First-principles data

Task: estimate the r2SCAN+D3(BJ) result for a (11-20)-oriented surface of indium(III) nitride (InN) (7.1 Å thick film).
Answer: E_vac − E_CBM 4.77 eV
Measurements on InN (P63mc) find an electron affinity of 5.7 eV.

Task: estimate the PBE+D3 result for a (0 0 1)-oriented surface of monoclinic GeSnO4 (P2_1/c) (10.3 Å thick film).
Answer: E_vac − E_CBM 6.13 eV

Q: What does DFT (PBEsol) give for a S atom occupying a Se lattice site in a sheet of Zr2HfSe6 (1 out of 24)?
A: The E_vac − E_CBM is 5.16 eV.

Task: estimate the HSE06 hybrid DFT result for a (1 0 0)-oriented surface of orthorhombic GaSc2N3 (Cmc2_1) (10.7 Å thick film).
Answer: E_vac − E_CBM 1.57 eV

Q: What does rev-vdW-DF2 give for a (11-20)-oriented surface of rhombohedral Ga4InP3As2 (R3m) (4.0 Å thick film)?
A: The E_vac − E_CBM is 3.73 eV.

Task: estimate the DFT-LDA result for a nanosheet of 1T-hafnium disulphide (1L nanosheet).
Answer: E_vac − E_CBM 5.43 eV

Task: estimate the PBE0@PBE result for the (010) surface of In2Al2PAs3 (Cm) (10.3 Å film).
Answer: E_vac − E_CBM 3.78 eV

Task: estimate the PBEsol+D3(BJ) result for a nanosheet of triclinic arsenic(III) sulfide (As2S3) (P-1) (2L).
Answer: E_vac − E_CBM 3.43 eV